Relaxed structures from a DFT study of these cases, among others:
- the reaction HBr(g) → HBr(surface, split or whole) on initially bare rutile GeO2(110), after adsorbing 0.9 HBr per nm²
- the reaction HBr(g) → HBr(surface, split or whole) on initially bare rutile GeO2(110), after adsorbing 1.9 HBr per nm²
- the removal of one surface atom as H2O(g) on initially bare rutile GeO2(110), after adsorbing 1.9 HBr per nm²
- the reaction HBr(g) → HBr(surface, split or whole) on initially bare rutile GeO2(110), after adsorbing 2.8 HBr per nm²
- the removal of one surface atom as H2O(g) on initially bare rutile GeO2(110), after adsorbing 2.8 HBr per nm²
- the reaction HBr(g) → HBr(surface, split or whole) on initially bare rutile GeO2(110), after adsorbing 3.7 HBr per nm²
- the removal of one surface atom as GeBr4(g) on initially bare rutile GeO2(110), after adsorbing 3.7 HBr per nm²
- the removal of one surface atom as H2O(g) on initially bare rutile GeO2(110), after adsorbing 3.7 HBr per nm²

They can include metastable forms and reference structures, such as a clean host or a free molecule. Learned potentials proposed many of the starting structures, and made any amorphous part.

The starting surface (48 Ge and 96 O atoms), relaxed in r2SCAN+rVV10 with the first 72 atoms held:
144
Lattice="10.6193 0 0 3.3333 10.0826 0 0 0 31" pbc="T T F"
O 6.471 0.84 2
O 8.796 2.521 2
O 11.121 4.201 2
O 2.828 5.881 2
O 5.153 7.562 2
O 7.478 9.242 2
Ge 5.308 0 3.067
Ge 7.633 1.681 3.067
Ge 9.959 3.361 3.067
Ge 12.284 5.041 3.067
Ge 3.99 6.722 3.067
Ge 6.316 8.402 3.067
O 8.778 0.096 3.162
O 4.163 1.584 3.163
O 11.103 1.776 3.162
O 6.489 3.264 3.163
O 2.809 3.457 3.162
O 8.814 4.944 3.163
O 5.135 5.137 3.162
O 11.139 6.625 3.163
O 7.46 6.818 3.162
O 2.846 8.305 3.163
O 9.786 8.498 3.162
O 5.171 9.986 3.163
Ge 10.618 0 3.459
Ge 2.324 1.68 3.459
Ge 4.649 3.361 3.459
Ge 6.975 5.041 3.459
Ge 9.3 6.722 3.459
Ge 11.626 8.402 3.459
O 6.47 0.84 4.44
O 8.796 2.52 4.44
O 11.121 4.2 4.44
O 2.827 5.881 4.44
O 5.153 7.561 4.44
O 7.478 9.242 4.44
O 10.617 0 5.256
O 2.323 1.68 5.256
O 4.649 3.361 5.256
O 6.974 5.041 5.256
O 9.299 6.722 5.256
O 11.625 8.402 5.256
Ge 6.47 0.84 6.282
Ge 8.795 2.52 6.282
Ge 11.121 4.2 6.282
Ge 2.827 5.881 6.282
Ge 5.152 7.561 6.282
Ge 7.478 9.242 6.282
O 8.347 0.692 6.391
O 4.593 0.988 6.39
O 10.672 2.372 6.391
O 6.918 2.668 6.39
O 2.378 4.053 6.391
O 9.244 4.349 6.39
O 4.704 5.733 6.391
O 11.569 6.029 6.39
O 7.029 7.413 6.391
O 3.275 7.71 6.39
O 9.355 9.094 6.391
O 5.601 9.39 6.39
Ge 1.161 0.84 6.512
Ge 3.486 2.52 6.512
Ge 5.811 4.201 6.512
Ge 8.137 5.881 6.512
Ge 10.462 7.562 6.512
Ge 12.788 9.242 6.512
O 10.617 -0.001 7.677
O 2.323 1.68 7.677
O 4.649 3.36 7.677
O 6.974 5.041 7.677
O 9.3 6.721 7.677
O 11.625 8.402 7.677
O 6.47 0.84 8.25
O 8.795 2.521 8.25
O 11.121 4.201 8.25
O 2.827 5.882 8.25
O 5.152 7.562 8.25
O 7.477 9.242 8.25
Ge 5.307 0 9.414
Ge 7.633 1.68 9.414
Ge 9.958 3.361 9.414
Ge 12.283 5.041 9.414
Ge 3.99 6.722 9.413
Ge 6.315 8.402 9.413
O 8.74 0.147 9.535
O 4.2 1.532 9.536
O 11.066 1.828 9.535
O 6.525 3.213 9.536
O 2.772 3.508 9.535
O 8.85 4.893 9.536
O 5.097 5.189 9.535
O 11.176 6.574 9.536
O 7.423 6.869 9.535
O 2.882 8.254 9.536
O 9.748 8.55 9.535
O 5.207 9.935 9.536
Ge 10.617 0 9.646
Ge 2.323 1.68 9.646
Ge 4.648 3.361 9.646
Ge 6.974 5.041 9.646
Ge 9.299 6.721 9.646
Ge 11.624 8.402 9.646
O 6.47 0.84 10.67
O 8.796 2.52 10.67
O 11.121 4.201 10.67
O 2.827 5.881 10.67
O 5.153 7.562 10.67
O 7.478 9.242 10.67
O 10.616 0.001 11.487
O 2.322 1.681 11.487
O 4.648 3.361 11.487
O 6.973 5.042 11.487
O 9.299 6.722 11.487
O 11.624 8.402 11.487
Ge 6.47 0.841 12.466
Ge 8.796 2.521 12.466
Ge 11.121 4.202 12.466
Ge 2.827 5.882 12.466
Ge 5.153 7.563 12.466
Ge 7.478 9.243 12.466
O 8.309 0.745 12.765
O 4.631 0.937 12.763
O 10.635 2.425 12.764
O 6.956 2.617 12.763
O 2.341 4.106 12.764
O 9.282 4.298 12.763
O 4.666 5.787 12.764
O 11.608 5.978 12.763
O 6.992 7.467 12.764
O 3.313 7.659 12.762
O 9.318 9.147 12.764
O 5.639 9.339 12.762
Ge 1.161 0.841 12.861
Ge 3.486 2.522 12.861
Ge 5.812 4.202 12.86
Ge 8.137 5.883 12.861
Ge 10.463 7.563 12.86
Ge 12.789 9.243 12.861
O 0 0 13.927
O 2.324 1.681 13.927
O 4.649 3.362 13.926
O 6.975 5.042 13.926
O 9.301 6.722 13.927
O 11.626 8.402 13.927

The surface at one coverage (1 Br, 48 Ge, 1 H and 96 O atoms), relaxed in r2SCAN+rVV10 with the first 72 atoms held:
146
Lattice="10.6193 0 0 3.3333 10.0826 0 0 0 31" pbc="T T F"
O 6.471 0.84 2
O 8.796 2.521 2
O 11.121 4.201 2
O 2.828 5.881 2
O 5.153 7.562 2
O 7.478 9.242 2
Ge 5.308 0 3.067
Ge 7.633 1.681 3.067
Ge 9.959 3.361 3.067
Ge 12.284 5.041 3.067
Ge 3.99 6.722 3.067
Ge 6.316 8.402 3.067
O 8.778 0.096 3.162
O 4.163 1.584 3.163
O 11.103 1.776 3.162
O 6.489 3.264 3.163
O 2.809 3.457 3.162
O 8.814 4.944 3.163
O 5.135 5.137 3.162
O 11.139 6.625 3.163
O 7.46 6.818 3.162
O 2.846 8.305 3.163
O 9.786 8.498 3.162
O 5.171 9.986 3.163
Ge 10.618 0 3.459
Ge 2.324 1.68 3.459
Ge 4.649 3.361 3.459
Ge 6.975 5.041 3.459
Ge 9.3 6.722 3.459
Ge 11.626 8.402 3.459
O 6.47 0.84 4.44
O 8.796 2.52 4.44
O 11.121 4.2 4.44
O 2.827 5.881 4.44
O 5.153 7.561 4.44
O 7.478 9.242 4.44
O 10.617 0 5.256
O 2.323 1.68 5.256
O 4.649 3.361 5.256
O 6.974 5.041 5.256
O 9.299 6.722 5.256
O 11.625 8.402 5.256
Ge 6.47 0.84 6.282
Ge 8.795 2.52 6.282
Ge 11.121 4.2 6.282
Ge 2.827 5.881 6.282
Ge 5.152 7.561 6.282
Ge 7.478 9.242 6.282
O 8.347 0.692 6.391
O 4.593 0.988 6.39
O 10.672 2.372 6.391
O 6.918 2.668 6.39
O 2.378 4.053 6.391
O 9.244 4.349 6.39
O 4.704 5.733 6.391
O 11.569 6.029 6.39
O 7.029 7.413 6.391
O 3.275 7.71 6.39
O 9.355 9.094 6.391
O 5.601 9.39 6.39
Ge 1.161 0.84 6.512
Ge 3.486 2.52 6.512
Ge 5.811 4.201 6.512
Ge 8.137 5.881 6.512
Ge 10.462 7.562 6.512
Ge 12.788 9.242 6.512
O 10.617 -0.001 7.677
O 2.323 1.68 7.677
O 4.649 3.36 7.677
O 6.974 5.041 7.677
O 9.3 6.721 7.677
O 11.625 8.402 7.677
O 11.118 4.204 8.245
O 2.826 5.882 8.249
O 5.15 7.565 8.245
O 6.472 0.837 8.274
O 8.78 2.5 8.256
O 7.502 9.251 8.256
Ge 9.948 3.353 9.393
Ge 1.666 5.035 9.412
Ge 3.995 6.718 9.412
Ge 6.325 8.409 9.393
Ge 5.329 0.02 9.478
O 4.193 1.54 9.547
Ge 7.607 1.666 9.478
O 11.069 1.828 9.525
O 6.52 3.222 9.547
O 2.769 3.51 9.533
O 8.848 4.892 9.52
O 5.096 5.192 9.533
O 11.182 6.575 9.539
O 7.422 6.866 9.525
O 2.879 8.249 9.539
O 5.21 9.936 9.52
Ge 0.004 0 9.612
O 8.746 0.132 9.561
Ge 2.323 1.681 9.643
Ge 4.649 3.36 9.648
Ge 6.973 5.041 9.643
Ge 9.296 6.715 9.612
Ge 11.626 8.4 9.632
O 9.761 8.54 9.561
O 8.815 2.534 10.656
O 11.119 4.205 10.665
O 2.827 5.881 10.669
O 5.149 7.564 10.665
O 7.458 9.227 10.656
O 6.467 0.843 10.75
O 2.309 1.691 11.489
O 4.633 3.382 11.488
O 6.968 5.058 11.489
O 9.294 6.677 11.453
O 11.647 8.371 11.522
O 3.374 10.073 11.453
Ge 8.809 2.519 12.444
Ge 7.474 9.229 12.444
Ge 11.122 4.206 12.46
Ge 2.829 5.878 12.46
Ge 5.147 7.562 12.46
O 8.375 0.733 12.654
O 4.585 0.905 12.701
O 7 2.65 12.701
Ge 10.395 7.526 12.736
O 9.307 9.08 12.654
Ge 12.842 9.295 12.736
Ge 6.469 0.841 12.756
O 10.645 2.427 12.757
O 2.332 4.118 12.781
O 9.29 4.301 12.766
O 4.656 5.798 12.781
O 11.604 6.006 12.763
O 6.986 7.456 12.757
O 3.287 7.67 12.763
O 5.632 9.331 12.766
Ge 1.184 0.854 12.868
Ge 3.499 2.501 12.852
Ge 5.825 4.182 12.852
Ge 8.116 5.864 12.868
O 2.328 1.694 13.939
O 4.666 3.336 13.914
O 6.959 5.041 13.939
O 9.307 6.721 13.901
O 11.624 8.402 13.929
O 13.949 10.075 13.901
H 11.196 8.995 14.591
Br 6.554 0.723 15.152

The surface at one coverage (2 Br, 48 Ge, 2 H and 96 O atoms), relaxed in r2SCAN+rVV10 with the first 72 atoms held:
148
Lattice="10.6193 0 0 3.3333 10.0826 0 0 0 31" pbc="T T F"
O 6.471 0.84 2
O 8.796 2.521 2
O 11.121 4.201 2
O 2.828 5.881 2
O 5.153 7.562 2
O 7.478 9.242 2
Ge 5.308 0 3.067
Ge 7.633 1.681 3.067
Ge 9.959 3.361 3.067
Ge 12.284 5.041 3.067
Ge 3.99 6.722 3.067
Ge 6.316 8.402 3.067
O 8.778 0.096 3.162
O 4.163 1.584 3.163
O 11.103 1.776 3.162
O 6.489 3.264 3.163
O 2.809 3.457 3.162
O 8.814 4.944 3.163
O 5.135 5.137 3.162
O 11.139 6.625 3.163
O 7.46 6.818 3.162
O 2.846 8.305 3.163
O 9.786 8.498 3.162
O 5.171 9.986 3.163
Ge 10.618 0 3.459
Ge 2.324 1.68 3.459
Ge 4.649 3.361 3.459
Ge 6.975 5.041 3.459
Ge 9.3 6.722 3.459
Ge 11.626 8.402 3.459
O 6.47 0.84 4.44
O 8.796 2.52 4.44
O 11.121 4.2 4.44
O 2.827 5.881 4.44
O 5.153 7.561 4.44
O 7.478 9.242 4.44
O 10.617 0 5.256
O 2.323 1.68 5.256
O 4.649 3.361 5.256
O 6.974 5.041 5.256
O 9.299 6.722 5.256
O 11.625 8.402 5.256
Ge 6.47 0.84 6.282
Ge 8.795 2.52 6.282
Ge 11.121 4.2 6.282
Ge 2.827 5.881 6.282
Ge 5.152 7.561 6.282
Ge 7.478 9.242 6.282
O 8.347 0.692 6.391
O 4.593 0.988 6.39
O 10.672 2.372 6.391
O 6.918 2.668 6.39
O 2.378 4.053 6.391
O 9.244 4.349 6.39
O 4.704 5.733 6.391
O 11.569 6.029 6.39
O 7.029 7.413 6.391
O 3.275 7.71 6.39
O 9.355 9.094 6.391
O 5.601 9.39 6.39
Ge 1.161 0.84 6.512
Ge 3.486 2.52 6.512
Ge 5.811 4.201 6.512
Ge 8.137 5.881 6.512
Ge 10.462 7.562 6.512
Ge 12.788 9.242 6.512
O 10.617 -0.001 7.677
O 2.323 1.68 7.677
O 4.649 3.36 7.677
O 6.974 5.041 7.677
O 9.3 6.721 7.677
O 11.625 8.402 7.677
O 6.487 0.858 8.249
O 11.098 4.19 8.249
O 2.844 5.899 8.249
O 7.455 9.232 8.249
O 8.793 2.524 8.274
O 5.15 7.565 8.274
Ge 5.307 0.001 9.373
Ge 12.283 5.042 9.373
O 8.747 0.144 9.549
O 4.198 1.535 9.513
Ge 7.653 1.698 9.475
O 11.067 1.82 9.549
Ge 9.935 3.347 9.475
O 2.772 3.508 9.501
O 5.104 5.185 9.549
O 11.174 6.576 9.513
Ge 4.01 6.739 9.475
O 7.424 6.861 9.549
Ge 6.292 8.388 9.475
O 9.748 8.549 9.501
Ge 10.614 0.004 9.636
Ge 2.326 1.686 9.61
O 6.521 3.226 9.561
Ge 4.642 3.36 9.61
O 8.839 4.901 9.561
Ge 6.971 5.045 9.636
Ge 9.302 6.727 9.61
O 2.878 8.267 9.561
Ge 11.618 8.401 9.61
O 5.196 9.942 9.561
O 6.453 0.821 10.648
O 11.144 4.211 10.648
O 2.81 5.863 10.648
O 7.501 9.252 10.648
O 8.797 2.518 10.75
O 5.154 7.559 10.75
O 10.603 0.018 11.525
O 2.345 1.716 11.454
O 4.608 3.351 11.454
O 6.96 5.06 11.525
O 9.321 6.757 11.454
O 11.584 8.393 11.454
Ge 6.463 0.839 12.436
Ge 11.124 4.207 12.436
Ge 2.82 5.88 12.436
Ge 7.481 9.248 12.436
O 8.289 0.7 12.7
Ge 1.218 0.891 12.728
O 4.627 0.942 12.748
O 10.682 2.43 12.7
Ge 8.791 2.527 12.74
O 6.894 2.62 12.657
Ge 5.745 4.162 12.728
O 9.298 4.356 12.657
O 4.646 5.742 12.7
Ge 8.194 5.932 12.728
O 11.603 5.983 12.748
O 7.039 7.471 12.7
Ge 5.148 7.568 12.74
O 3.251 7.661 12.657
Ge 12.721 9.203 12.728
O 5.655 9.398 12.657
O 2.34 4.106 12.765
O 9.316 9.148 12.765
Ge 3.484 2.523 12.875
Ge 10.46 7.564 12.875
O 10.603 0.018 13.912
O 2.311 1.666 13.913
O 4.665 3.368 13.913
O 6.96 5.06 13.912
O 9.287 6.708 13.913
O 11.642 8.409 13.913
H 7.362 4.503 14.615
H 3.719 9.545 14.615
Br 8.717 2.627 15.146
Br 5.074 7.668 15.146

The surface at one coverage (3 Br, 48 Ge, 3 H and 96 O atoms), relaxed in r2SCAN+rVV10 with the first 72 atoms held:
150
Lattice="10.6193 0 0 3.3333 10.0826 0 0 0 31" pbc="T T F"
O 6.471 0.84 2
O 8.796 2.521 2
O 11.121 4.201 2
O 2.828 5.881 2
O 5.153 7.562 2
O 7.478 9.242 2
Ge 5.308 0 3.067
Ge 7.633 1.681 3.067
Ge 9.959 3.361 3.067
Ge 12.284 5.041 3.067
Ge 3.99 6.722 3.067
Ge 6.316 8.402 3.067
O 8.778 0.096 3.162
O 4.163 1.584 3.163
O 11.103 1.776 3.162
O 6.489 3.264 3.163
O 2.809 3.457 3.162
O 8.814 4.944 3.163
O 5.135 5.137 3.162
O 11.139 6.625 3.163
O 7.46 6.818 3.162
O 2.846 8.305 3.163
O 9.786 8.498 3.162
O 5.171 9.986 3.163
Ge 10.618 0 3.459
Ge 2.324 1.68 3.459
Ge 4.649 3.361 3.459
Ge 6.975 5.041 3.459
Ge 9.3 6.722 3.459
Ge 11.626 8.402 3.459
O 6.47 0.84 4.44
O 8.796 2.52 4.44
O 11.121 4.2 4.44
O 2.827 5.881 4.44
O 5.153 7.561 4.44
O 7.478 9.242 4.44
O 10.617 0 5.256
O 2.323 1.68 5.256
O 4.649 3.361 5.256
O 6.974 5.041 5.256
O 9.299 6.722 5.256
O 11.625 8.402 5.256
Ge 6.47 0.84 6.282
Ge 8.795 2.52 6.282
Ge 11.121 4.2 6.282
Ge 2.827 5.881 6.282
Ge 5.152 7.561 6.282
Ge 7.478 9.242 6.282
O 8.347 0.692 6.391
O 4.593 0.988 6.39
O 10.672 2.372 6.391
O 6.918 2.668 6.39
O 2.378 4.053 6.391
O 9.244 4.349 6.39
O 4.704 5.733 6.391
O 11.569 6.029 6.39
O 7.029 7.413 6.391
O 3.275 7.71 6.39
O 9.355 9.094 6.391
O 5.601 9.39 6.39
Ge 1.161 0.84 6.512
Ge 3.486 2.52 6.512
Ge 5.811 4.201 6.512
Ge 8.137 5.881 6.512
Ge 10.462 7.562 6.512
Ge 12.788 9.242 6.512
O 10.617 -0.001 7.677
O 2.323 1.68 7.677
O 4.649 3.36 7.677
O 6.974 5.041 7.677
O 9.3 6.721 7.677
O 11.625 8.402 7.677
O 6.462 0.851 8.263
O 8.796 2.519 8.264
O 11.113 4.212 8.263
O 2.828 5.88 8.263
O 5.144 7.573 8.263
O 7.479 9.241 8.263
O 8.738 0.137 9.534
O 4.186 1.54 9.55
Ge 7.647 1.694 9.456
O 11.076 1.826 9.534
O 6.522 3.228 9.55
Ge 9.94 3.351 9.456
O 2.77 3.498 9.533
O 8.836 4.901 9.55
Ge 1.679 5.055 9.456
O 5.107 5.187 9.533
O 11.173 6.589 9.55
Ge 3.972 6.712 9.456
O 7.421 6.859 9.533
O 2.868 8.262 9.55
Ge 6.33 8.416 9.456
O 9.758 8.548 9.533
O 5.205 9.95 9.55
Ge 8.622 10.073 9.456
Ge 10.612 0.006 9.588
Ge 2.321 1.682 9.623
Ge 4.644 3.367 9.588
Ge 6.972 5.043 9.623
Ge 9.294 6.728 9.588
Ge 11.623 8.404 9.623
O 6.469 0.84 10.645
O 11.12 4.201 10.645
O 5.152 7.562 10.645
O 8.802 2.511 10.741
O 2.833 5.872 10.741
O 7.484 9.233 10.741
O 10.593 0.033 11.429
O 4.624 3.394 11.429
O 9.275 6.755 11.429
O 2.317 1.688 11.52
O 6.968 5.049 11.519
O 11.619 8.41 11.52
Ge 6.456 0.859 12.42
Ge 11.107 4.22 12.42
Ge 5.139 7.58 12.42
O 8.273 0.693 12.712
Ge 1.113 0.826 12.737
O 4.632 0.995 12.665
O 10.694 2.443 12.712
Ge 8.798 2.517 12.742
Ge 3.514 2.56 12.736
O 6.899 2.633 12.664
O 2.304 4.054 12.712
Ge 5.764 4.187 12.736
O 9.284 4.356 12.664
O 4.726 5.804 12.713
Ge 2.829 5.878 12.744
Ge 8.165 5.921 12.736
O 11.55 5.994 12.665
O 6.955 7.415 12.713
Ge 10.415 7.548 12.736
O 3.315 7.717 12.665
Ge 7.48 9.239 12.744
O 9.376 9.165 12.712
Ge 12.815 9.282 12.737
O 5.581 9.355 12.665
O 10.592 0.035 13.868
O 2.325 1.678 13.948
O 4.623 3.395 13.868
O 6.976 5.038 13.948
O 9.274 6.756 13.868
O 11.626 8.4 13.948
H 2.766 1.068 14.587
H 7.417 4.428 14.587
H 12.067 7.789 14.587
Br 8.718 2.627 15.152
Br 2.75 5.988 15.153
Br 7.401 9.349 15.153

The surface at one coverage (4 Br, 48 Ge, 4 H and 96 O atoms), relaxed in r2SCAN+rVV10 with the first 72 atoms held:
152
Lattice="10.6193 0 0 3.3333 10.0826 0 0 0 31" pbc="T T F"
O 6.471 0.84 2
O 8.796 2.521 2
O 11.121 4.201 2
O 2.828 5.881 2
O 5.153 7.562 2
O 7.478 9.242 2
Ge 5.308 0 3.067
Ge 7.633 1.681 3.067
Ge 9.959 3.361 3.067
Ge 12.284 5.041 3.067
Ge 3.99 6.722 3.067
Ge 6.316 8.402 3.067
O 8.778 0.096 3.162
O 4.163 1.584 3.163
O 11.103 1.776 3.162
O 6.489 3.264 3.163
O 2.809 3.457 3.162
O 8.814 4.944 3.163
O 5.135 5.137 3.162
O 11.139 6.625 3.163
O 7.46 6.818 3.162
O 2.846 8.305 3.163
O 9.786 8.498 3.162
O 5.171 9.986 3.163
Ge 10.618 0 3.459
Ge 2.324 1.68 3.459
Ge 4.649 3.361 3.459
Ge 6.975 5.041 3.459
Ge 9.3 6.722 3.459
Ge 11.626 8.402 3.459
O 6.47 0.84 4.44
O 8.796 2.52 4.44
O 11.121 4.2 4.44
O 2.827 5.881 4.44
O 5.153 7.561 4.44
O 7.478 9.242 4.44
O 10.617 0 5.256
O 2.323 1.68 5.256
O 4.649 3.361 5.256
O 6.974 5.041 5.256
O 9.299 6.722 5.256
O 11.625 8.402 5.256
Ge 6.47 0.84 6.282
Ge 8.795 2.52 6.282
Ge 11.121 4.2 6.282
Ge 2.827 5.881 6.282
Ge 5.152 7.561 6.282
Ge 7.478 9.242 6.282
O 8.347 0.692 6.391
O 4.593 0.988 6.39
O 10.672 2.372 6.391
O 6.918 2.668 6.39
O 2.378 4.053 6.391
O 9.244 4.349 6.39
O 4.704 5.733 6.391
O 11.569 6.029 6.39
O 7.029 7.413 6.391
O 3.275 7.71 6.39
O 9.355 9.094 6.391
O 5.601 9.39 6.39
Ge 1.161 0.84 6.512
Ge 3.486 2.52 6.512
Ge 5.811 4.201 6.512
Ge 8.137 5.881 6.512
Ge 10.462 7.562 6.512
Ge 12.788 9.242 6.512
O 10.617 -0.001 7.677
O 2.323 1.68 7.677
O 4.649 3.36 7.677
O 6.974 5.041 7.677
O 9.3 6.721 7.677
O 11.625 8.402 7.677
O 8.795 2.521 8.245
O 5.152 7.562 8.245
O 6.448 0.825 8.282
O 11.142 4.216 8.282
O 2.805 5.866 8.282
O 7.499 9.257 8.282
Ge 7.611 1.662 9.435
Ge 9.979 3.378 9.435
Ge 3.968 6.704 9.435
Ge 6.336 8.42 9.435
Ge 5.307 0 9.544
O 8.74 0.133 9.527
O 11.076 1.825 9.527
O 6.514 3.216 9.527
O 8.851 4.908 9.527
Ge 12.284 5.041 9.544
O 5.097 5.174 9.527
O 7.433 6.866 9.527
O 2.871 8.257 9.527
O 5.208 9.949 9.527
Ge 10.617 0 9.573
O 4.187 1.547 9.576
Ge 2.319 1.68 9.604
Ge 4.653 3.36 9.604
O 2.784 3.494 9.575
Ge 6.974 5.041 9.573
O 11.163 6.588 9.576
Ge 9.295 6.722 9.604
Ge 11.629 8.402 9.604
O 9.761 8.535 9.575
O 8.795 2.52 10.616
O 5.152 7.562 10.616
O 6.477 0.846 10.748
O 11.114 4.194 10.748
O 2.834 5.888 10.748
O 7.471 9.236 10.748
O 10.617 0 11.408
O 6.974 5.041 11.408
O 2.294 1.672 11.497
O 4.677 3.369 11.497
O 9.27 6.714 11.497
O 11.653 8.41 11.497
Ge 8.795 2.52 12.394
Ge 5.152 7.562 12.394
O 8.377 0.736 12.601
O 9.214 4.305 12.601
O 4.734 5.777 12.601
O 5.571 9.346 12.601
Ge 1.098 0.803 12.722
Ge 6.489 0.847 12.71
O 4.606 0.993 12.694
O 10.621 2.37 12.654
Ge 3.486 2.52 12.656
O 6.97 2.67 12.653
O 2.365 4.048 12.694
Ge 5.873 4.238 12.722
Ge 11.101 4.194 12.71
Ge 8.074 5.844 12.722
Ge 2.846 5.888 12.71
O 11.582 6.035 12.694
O 6.978 7.412 12.654
Ge 10.462 7.562 12.656
O 3.327 7.712 12.653
O 9.342 9.089 12.694
Ge 7.458 9.235 12.71
Ge 12.85 9.279 12.722
O 10.617 0 13.877
O 2.314 1.683 13.919
O 4.658 3.357 13.919
O 6.974 5.041 13.877
O 9.29 6.725 13.919
O 11.634 8.399 13.919
H 2.738 1.051 14.552
H 4.234 3.99 14.552
H 9.714 6.092 14.552
H 11.21 9.031 14.552
Br 6.799 0.883 15.125
Br 10.791 4.158 15.125
Br 3.156 5.924 15.125
Br 7.148 9.199 15.125

The surface at one coverage (6 Br, 48 Ge, 6 H and 96 O atoms), relaxed in r2SCAN+rVV10 with the first 72 atoms held:
156
Lattice="10.6193 0 0 3.3333 10.0826 0 0 0 31" pbc="T T F"
O 6.471 0.84 2
O 8.796 2.521 2
O 11.121 4.201 2
O 2.828 5.881 2
O 5.153 7.562 2
O 7.478 9.242 2
Ge 5.308 0 3.067
Ge 7.633 1.681 3.067
Ge 9.959 3.361 3.067
Ge 12.284 5.041 3.067
Ge 3.99 6.722 3.067
Ge 6.316 8.402 3.067
O 8.778 0.096 3.162
O 4.163 1.584 3.163
O 11.103 1.776 3.162
O 6.489 3.264 3.163
O 2.809 3.457 3.162
O 8.814 4.944 3.163
O 5.135 5.137 3.162
O 11.139 6.625 3.163
O 7.46 6.818 3.162
O 2.846 8.305 3.163
O 9.786 8.498 3.162
O 5.171 9.986 3.163
Ge 10.618 0 3.459
Ge 2.324 1.68 3.459
Ge 4.649 3.361 3.459
Ge 6.975 5.041 3.459
Ge 9.3 6.722 3.459
Ge 11.626 8.402 3.459
O 6.47 0.84 4.44
O 8.796 2.52 4.44
O 11.121 4.2 4.44
O 2.827 5.881 4.44
O 5.153 7.561 4.44
O 7.478 9.242 4.44
O 10.617 0 5.256
O 2.323 1.68 5.256
O 4.649 3.361 5.256
O 6.974 5.041 5.256
O 9.299 6.722 5.256
O 11.625 8.402 5.256
Ge 6.47 0.84 6.282
Ge 8.795 2.52 6.282
Ge 11.121 4.2 6.282
Ge 2.827 5.881 6.282
Ge 5.152 7.561 6.282
Ge 7.478 9.242 6.282
O 8.347 0.692 6.391
O 4.593 0.988 6.39
O 10.672 2.372 6.391
O 6.918 2.668 6.39
O 2.378 4.053 6.391
O 9.244 4.349 6.39
O 4.704 5.733 6.391
O 11.569 6.029 6.39
O 7.029 7.413 6.391
O 3.275 7.71 6.39
O 9.355 9.094 6.391
O 5.601 9.39 6.39
Ge 1.161 0.84 6.512
Ge 3.486 2.52 6.512
Ge 5.811 4.201 6.512
Ge 8.137 5.881 6.512
Ge 10.462 7.562 6.512
Ge 12.788 9.242 6.512
O 10.617 -0.001 7.677
O 2.323 1.68 7.677
O 4.649 3.36 7.677
O 6.974 5.041 7.677
O 9.3 6.721 7.677
O 11.625 8.402 7.677
O 7.474 9.247 8.232
O 6.486 0.861 8.266
O 8.799 2.516 8.3
O 11.124 4.197 8.302
O 2.83 5.877 8.304
O 5.128 7.551 8.267
Ge 5.332 0.012 9.419
Ge 6.291 8.384 9.421
O 4.194 1.547 9.539
Ge 7.642 1.69 9.519
O 11.073 1.812 9.549
Ge 9.959 3.364 9.519
O 2.787 3.496 9.549
O 8.838 4.899 9.535
Ge 12.283 5.041 9.522
O 11.174 6.586 9.537
Ge 3.979 6.715 9.524
O 7.425 6.86 9.519
O 9.759 8.542 9.52
O 5.193 9.946 9.536
Ge 10.61 0 9.578
O 8.743 0.129 9.559
Ge 2.32 1.685 9.568
O 6.517 3.232 9.562
Ge 4.651 3.365 9.581
Ge 6.98 5.047 9.596
O 5.112 5.178 9.56
Ge 9.303 6.715 9.575
O 2.869 8.268 9.558
Ge 11.621 8.394 9.597
O 7.473 9.246 10.591
O 6.458 0.835 10.718
O 5.161 7.569 10.722
O 8.794 2.513 10.759
O 11.126 4.194 10.761
O 2.835 5.883 10.765
O 2.303 1.711 11.441
O 9.315 6.694 11.409
O 10.594 0.007 11.462
O 4.648 3.377 11.467
O 7.003 5.066 11.486
O 11.609 8.369 11.486
Ge 7.479 9.238 12.367
O 9.299 9.077 12.524
O 5.641 9.445 12.529
Ge 1.151 0.853 12.628
O 4.534 0.953 12.595
Ge 3.475 2.525 12.636
O 6.88 2.64 12.61
O 2.407 4.057 12.644
Ge 5.834 4.22 12.645
O 7.052 7.466 12.587
O 3.297 7.739 12.645
Ge 12.765 9.232 12.647
O 8.323 0.677 12.688
Ge 6.432 0.814 12.662
O 10.651 2.34 12.654
Ge 8.772 2.515 12.701
Ge 11.127 4.195 12.711
O 9.259 4.326 12.662
O 4.741 5.769 12.682
Ge 2.848 5.892 12.712
Ge 8.202 5.912 12.717
O 11.597 6.012 12.68
Ge 10.417 7.498 12.709
Ge 5.182 7.597 12.675
O 4.655 3.348 13.843
O 2.339 1.651 13.892
O 6.96 5.065 13.914
O 9.296 6.728 13.867
O 11.604 8.408 13.911
O 3.344 10.08 13.903
H 1.864 2.299 14.499
H 7.411 4.436 14.544
H 11.125 9.004 14.536
H 3.838 9.463 14.504
H 4.749 3.194 14.82
Br 6.072 0.369 15.078
Br 8.442 2.618 15.129
Br 11.322 3.919 15.133
Br 2.927 6.167 15.146
Br 5.562 8.074 15.08
H 3.791 4.617 16.281
Br 4.48 3.479 16.938
